PBE predicts that monoclinic In2AlGaMg2O8 [Pm] (+2% uniaxial strain along [001]) has a lattice parameter a of 5.785 angstrom, a b-axis lattice constant of 3.326 angstrom, a c lattice constant of 8.885 angstrom, a density of 5.018 g/cm³, a mean nearest-neighbour (NN) spacing of 1.986 angstrom and a shortest In–neighbor distance in the first coordination shell of 2.206 angstrom.

GFN1-xTB (tight binding) predicts that SnGe7 [Cm] (at 1 GPa) has a V/N of 25 Å3/atom.

Measurements on Ni (Fm-3m) find a bulk modulus of 176 GPa (fcc, polycrystal). PBE gives nickel (Ni) a B_0 of 195 GPa.

PBEsol gives BaPbZr2O6 [P4/mmm] a calculated minimum direct band gap of 3.402 eV.

PET-OMat-S (machine-learned potential) gives trigonal PdCo2 [P-3m1] (remark: without LO-TO splitting) a maximum zone-center phonon frequency (no LO-TO splitting) of 281 1/cm.

HSE06 predicts that a sheet of BiInBr6 has an ionisation energy of 7.7 eV.

r2SCAN predicts that In2GaSb3 [P3m1] has a V/N of 33 Å3/atom.

LDA predicts that orthorhombic iron(II) telluride (FeTe) [Cmme] (-1.2% biaxial strain in the (001) plane) has a net spin moment of 0.0 μB/atom.

PBE predicts that Ga3NPAs [P3m1] has a formation energy from the elements of -0.2 eV per atom.

PBE+U predicts that hexagonal Ba2Eu3Ge7 [P-62m] has a formation energy from the elements of -0.6 eV per atom.

TPSS gives GaB3P4 [P-43m] a conduction-band effective mass of 0.24 m0.

PET-OMat-S (machine-learned potential) predicts that hexagonal Zn3TlPAs2 [P-6m2] (+1% biaxial strain in the (0001) plane) has a strain energy per atom of 1.099 meV/atom and a ⟨σ_∥⟩ (tension positive) of 0.757 GPa.